With r2SCAN, we obtain for a Ga atom (bonded to 5 O; to 4 O without the defect; 3.38 Å from the defect) at an O vacancy holding two H (charge 0; as two H on metals; the missing O was bonded to 3 Ga; nearest metals Ga at 1.7 Å, Ga at 1.9 Å, Ga at 2.1 Å, Zn at 2.9 Å and Ga at 3.0 Å) in gallium zinc oxide (amorphous, 5 Ga per 1 Zn) (remark: not checked against measurements; a learned potential made the glass; with the core hole its sign may differ) an initial-state Ga 1s binding-energy shift (relative to its element's mean in the defect-free film) of -0.02 eV and an initial-state Ga 1s binding-energy shift (relative to the same atom without the defect) of 0.11 eV.
With r2SCAN, we obtain for a Ga atom (bonded to 5 O; to 4 O without the defect; 3.78 Å from the defect) at interstitial H (charge -1; as a hydroxyl; nearest metals Ga at 2.5 Å, Ga at 2.5 Å, Ga at 2.8 Å, Ga at 2.9 Å and Ga at 3.1 Å) in a-Ga$_{2}$O$_{3}$ (remark: not checked against measurements; a learned potential made the glass; metals trap two of the electrons; without the cell's charged background, about 0.2 eV higher per unit of positive charge; with the core hole its sign may differ) an initial-state Ga 1s binding-energy shift (relative to its element's mean in the defect-free film) of -0.10 eV and an initial-state Ga 1s binding-energy shift (relative to the same atom without the defect) of -0.05 eV.
Calculations on a Ga atom (bonded to 4 O; 3.77 Å from the defect) at an O vacancy (charge 0; the missing O was bonded to 3 Ga; nearest metals Ga at 1.4 Å, Ga at 1.6 Å, Ga at 2.8 Å, Ga at 3.2 Å and Ga at 3.4 Å) in indium gallium oxide (amorphous, 1 In per 5 Ga) with r2SCAN (remark: not checked against measurements; a learned potential made the glass; with the core hole its sign may differ) yield an initial-state Ga 1s binding-energy shift (relative to its element's mean in the defect-free film) of 0.29 eV and an initial-state Ga 1s binding-energy shift (relative to the same atom without the defect) of 0.11 eV.